Calculated properties

r2SCAN on HSE06 geometries predicts that the Hf_La–Y_La complex in A-type La2O3 (charge 0, spin 1/2, about C1 symmetry, nucleus: Y with 5 O at 2.22 to 2.43 Å, part of the defect, 3.58 Å from the atom with the most spin) (remark: the isotropic part lacks core polarization) has an isotropic HFCC of ⁸⁹Y of 1.95 MHz and an axial component b of the ⁸⁹Y hyperfine tensor (where A∥ = a + 2b) of -1.19 MHz.
r2SCAN with semicore states gives an O atom (bonded to 1 In and 2 Ga at 1.84 to 2.13 Å) in a-In–Ga–Zn–O with cation ratio In:Ga:Zn = 1:2:1 (quenched sample no. 8, free of defects) (remark: such values missed their lab check; a learned potential made the glass) a ¹⁷O C_Q of 5.64 MHz.
rev-vdW-DF2 predicts that the band of the symmetric Mo-C stretch of CH bonded to two C and two Mo (mixed with the skeletal bend at CH bonded to two C and two Mo; Mo-C stretch of CH bonded to two C and Mo; one mode per cell) at the reacting site before the step C5H5* + H* → CpH (earlier: CpH dissociates at a bond to H) on Mo(110) with no preadsorbed species (supercell cross-section 1.1 nm²) has a mean bond distance of the stretching bonds of 2.374 Å.
PBEsol predicts that the band of the Si-N stretch of NH bonded to Al and Si (mixed with the skeletal bend at Si bonded to three C and N; one mode per cell) at the reacting site after the step N-H* + SiMe3(NMe2) → N-SiMe3* + HNMe2 on (NH2 + H)/AlN(10-10) at full coverage (one NH2 atop each surface Al, one H atop each surface N) (supercell cross-section 0.9 nm²) (remark: not checked against measurements; the product may have lower forms) has an integrated IR absorption intensity per cell, polarised along the surface normal of 87 km/mol.
r2SCAN predicts that vacancy-mediated zinc diffusion in NbB2 [P6/mmm] (substituting for Nb, as a complex with a vacant Nb site) (remark: not checked against measurements; the ideal crystal is unstable in this method; an upper bound; activation energies built on it missed their lab check) has a migration energy in the (001) plane of 5.25 eV and a highest saddle-point energy for solute jumps, relative to the most stable solute–vacancy pair of 0.08 eV.
transition-state theory with Eckart tunneling on ωB97M-V//ωB97X-D3(BJ) gives the gas-phase protolysis Ga(C2H5)2I + HI → Ga(C2H5)I2 + C2H6 (remark: this method missed its lab check on rates) a common logarithm of the limiting high-pressure reaction probability per collision at 100 °C of -9.0, a common logarithm of the limiting high-pressure reaction probability per collision at 200 °C of -8.0, a common logarithm of the limiting high-pressure reaction probability per collision at 300 °C of -7.3 and a common logarithm of the limiting high-pressure reaction probability per collision at 400 °C of -6.8.
PBEsol on HSE06 geometries gives the Ca_Ga–Mn_Ga complex in GaN (charge +1, spin 1, about Cs symmetry, nucleus: Ga with 4 N at 1.92 to 2.02 Å, 3.17 Å from the atom with the most spin, mean of 2 alike) a ⁶⁹Ga quadrupolar coupling constant C_Q of 21.9 MHz and an atomic spin population (Voronoi partitioning) of 0.010 electrons.
HSE06 ΔSCF on r2SCAN+rVV10 geometries predicts that a B atom (in BCl2; bonded to 2 Cl, and to O of the surface) of reacted BCl3 (split into BCl2 (on O) and CH3Cl (with CH3 from the slab, with no bond to the surface)) on (101) surface of α-cristobalite SiO2 with OCH3 at a coverage of 4.9 nm⁻² (adsorbate coverage of 0.61 per nm²) (remark: not checked against measurements; other products may be lower) has a ΔE_B(B 1s) relative to B bound to 3 Cl in BCl3(g) of -1.85 eV.